Crystal & Space group & experiment & Theory & Result \\
\hline
orthorhombic Sc$_{2}$TiO$_{5}$ & Cmc2$_{1}$ & - & Boltzmann equation in r²SCAN & share of the lattice thermal conductivity that is tunnelling between modes at 300 K by the Boltzmann equation in r2SCAN 7.08 %; ratio of the best direction's lattice thermal conductivity to the worst's at 300 K by the Boltzmann equation in r2SCAN 1.24; lattice thermal conductivity in its worst direction at 300 K by the Boltzmann equation in r2SCAN 7.75 W/(m K); mean width of the phonons, as a share of their frequency, at 300 K by the Boltzmann equation in r2SCAN 2.27 %; mean lattice thermal conductivity in r2SCAN at 300 K 8.94 W/(m K) \\
monoclinic Sc$_{5}$Sb$_{4}$S & C2/m & - & r²SCAN, with independent particles & film's extinction coefficient k at 365 nm 2.26; film's refractive index n at 365 nm 2.66 \\
wurtzite GaN & - & band gap = 3.39 eV (bulk) & DD-RSH-CAM with spin-orbit coupling & calculated band gap 3.6 eV \\
Ag2ZnSnTe4 & I-4 & - & Boltzmann equation in r²SCAN+rVV10 & share of the lattice thermal conductivity that is tunnelling between modes at 300 K by the Boltzmann equation in r2SCAN 6.00 %; ratio of the best direction's lattice thermal conductivity to the worst's at 300 K by the Boltzmann equation in r2SCAN 1.04; lattice thermal conductivity in its worst direction at 300 K by the Boltzmann equation in r2SCAN 1.41 W/(m K); mean width of the phonons, as a share of their frequency, at 300 K by the Boltzmann equation in r2SCAN 4.30 %; mean lattice thermal conductivity at 300 K by the Boltzmann equation in r2SCAN 1.46 W/(m K) \\